DFT results

[optB88-vdW//r2SCAN+rVV10] bare Ru(0001), reaction HfCp(NMe2)3 → C11H22HfN3* + H* (by C-H scission; HfCp(NMe2)3 = (cyclopentadienyl)tris(dimethylamido)hafnium) at a full inhibitor layer of hexafluoroacetylacetone (enol) (bound by Hhfac → C5HO2F6* + ½ H2; 2.5 per nm²), less one molecule per cell,, 1.57 nm² cell (remark: not checked against measurements; a product has no bond to the surface, and might desorb): E(adsorbed products) − E(separated reactants) = -2.10 eV
[r2SCAN+rVV10] hydroxylated α-Al2O3(0001) (15.3 bridging OH per nm²) with adsorbed HCOOH, molecular adsorbate, areal density 0.73 nm⁻²: slab deformation energy = 0.16 eV, distortion energy of the adsorbate, E_dist,ads = 0.24 eV, adsorbate-surface interaction energy E_int at the adsorbed geometry = -1.43 eV, E_ads,nl (nonlocal dispersion part of the adsorption energy) = -0.17 eV, change in zero-point vibrational energy on adsorption = 0.01 eV, ω_max of the adsorbate (harmonic) = 2996 cm⁻¹
[scalar-relativistic r2SCAN] an isolated pair of neutral Y and Pb atoms, lowest electronic state found: energy of the highest occupied orbital at an internuclear distance of 2.4 Å = -3.98 eV, energy of the highest occupied orbital at an internuclear distance of 2.6 Å = -3.76 eV
[TASK on r2SCAN geometries] 4H-SiC (P63mc) with a substitutional Ga concentration of 1.0×10²¹/cm³ (2.08% of Si lattice sites), r2SCAN cell dimensions of the dopant-free crystal, periodic neutral dopants, h site 4-fold coordinated by C, local point group 3m, spin-orbit effects excluded (remark: not checked against measurements; another form is close in energy, and other methods may prefer it): EV − EF (undoped host with the same number of holes in jellium) = 0.167 eV
[PBEsol] Zn0.67Mg0.33O (wurtzite), Ce content 4.17% of cation sites, compensating cation vacancies 4.17% of cation sites, zero external stress, random alloy modelled by one Zn28Mg16Ce2O48 SQS, no domain walls (remark: the same calculation in r2SCAN+rVV10 missed its lab check): 33 component of the piezoelectric strain tensor d = 21.4 pm/V, 31 component of the piezoelectric strain tensor d = -8.7 pm/V, 15 component of the piezoelectric strain tensor d = -9.6 pm/V, d33,f with in-plane substrate clamping, along c = 9.91 pm/V
[RPBE//rev-vdW-DF2] cyclo[C(CH2)CHCHCHCH] in the adsorbed state on the (210) facet of HfSi terminated by silicon (Miller indices for b < c < a) (remark: the same calculation in rev-vdW-DF2 missed its lab check on binding energies): adsorption free energy in the harmonic approximation at 200 °C and 10 Pa = 0.23 eV, adsorption free energy in the harmonic approximation at 300 °C and 10 Pa = 0.52 eV, adsorption free energy in the harmonic approximation at 400 °C and 10 Pa = 0.81 eV
[HSE06 on r2SCAN geometries] amorphous InGaZnO4 (cooled at 270 K/ps), O atom (bonded to 1 In, 1 Ga and 1 Zn; 3.67 Å from the defect) at an O vacancy holding one H (charge +1; as H on metal; the missing O was bonded to 2 In and 2 Zn; nearest metals In at 1.9 Å, In at 2.4 Å, Zn at 2.8 Å, Zn at 2.8 Å and Zn at 3.0 Å) (remark: such values missed their lab check; a learned potential made the glass): ¹⁷O quadrupolar coupling constant C_Q = 5.24 MHz
[HSE06 ΔSCF on r2SCAN geometries] elemental silicon (Si), bismuth-nitrogen pair (Bi(Si)–N(i)), charge 0, atom: Bi with 4 Si at 2.62 to 2.83 Å, part of the defect (remark: such values missed their lab check, which had only other elements; one k-point can split like atoms by about 0.3 eV; the frozen core may make Bi's shifts too large): Bi 4f core-level binding energy shift relative to substitutional Bi on the Si site in charge state +1 = -0.89 eV